{"formula": "aqueous Sn(OH)3-OGa(OH)2(H2O)", "case": "before any attack on the bond shown by the dash", "xc": "ωB97M-V/SMD//B3LYP-D4", "WBI(Sn–O_leaving)": 0.76, "partial charge on the central Sn from IAO population analysis [e]": 2.03, "partial charge on the leaving oxygen from intrinsic atomic orbital analysis [e]": -1.02, "HOMO level [eV]": -10.922, "lowest unoccupied molecular orbital (LUMO) energy (state may be diffuse) [eV]": -0.224}
{"formula": "the first transition state in the aqueous cleavage of the Sn-O bond of Sn(OH)3-OZn(OH)(H2O)2 (a cluster model of an oxide of In, Ga, Zn or Sn, such as IGZO or ITO) by F⁻", "case": "3 further explicit waters, etchant at 1 mol/L, a path on which the metal first binds the new group; at this point: Sn-F forms", "xc": "ωB97M-V/SMD//B3LYP-D4", "WBI(Sn–O_leaving)": 0.47, "partial charge on the central Sn from IAO population analysis [e]": 1.95, "partial charge on the leaving oxygen from intrinsic atomic orbital analysis [e]": -0.98, "bond order (Wiberg) of the nascent Sn–F bond": 0.06}
{"formula": "TS2 (aqueous Sn–O cleavage by HF2⁻, Sn(OH)3-OSn(OH)3 cluster model of SnO2)", "case": "1 further explicit water, etchant at 1 mol/L, a path on which the metal first binds the new group; at this point: H transfer", "xc": "ωB97M-V/SMD//B3LYP-D4", "WBI(Sn–O_leaving)": 0.48, "partial charge on the central Sn from IAO population analysis [e]": 2.01, "partial charge on the leaving oxygen from intrinsic atomic orbital analysis [e]": -0.94}
{"formula": "third transition state in the aqueous cleavage of the Sn-O bond of Sn(OH)3-OSn(OH)2CH3 (a cluster model of a tin-oxo resist) by HF", "case": "3 further explicit waters, etchant at 1 mol/L, a path on which the metal first binds the new group; at this point: Sn-O breaks", "xc": "ωB97M-V/SMD//B3LYP-D4", "WBI(Sn–O_leaving)": 0.04, "partial charge on the central Sn from IAO population analysis [e]": 2.01, "partial charge on the leaving oxygen from intrinsic atomic orbital analysis [e]": -0.93}